| formula | case | theory | remark | isotropic hyperfine constant a of iron-57 [MHz] | axial component T of the ⁵⁷Fe hyperfine tensor (A∥ = a_iso + 2T) [MHz] |
|---|---|---|---|---|---|
| GaN | defect pair of a hydrogen interstitial defect and substitutional iron on the gallium site, charge +1, spin 5/2, about C3v symmetry, nucleus: Fe with 4 N at 1.91 to 2.21 Å, 1 H at 2.04 Å and 3 Ga at 2.65 Å, part of the defect and with the most spin | r2SCAN on HSE06 geometries | transition-metal guests' couplings missed their lab check; the orbital term is left out, and may be large | -2.14 | -0.39 |